Simulation summary

compound  system  method  magnetic moment [μ_B/atom]
La3IrNi2Zn3  (10-10) film, about 12 Å thick (on the ordered crystal's own axes), with Ce for the outermost La  r²SCAN  0.15
Ir2CoAl  (11-20)-cut slab, about 8 Å thick, with Ag for the outermost Al  GGA-PBEsol  0.36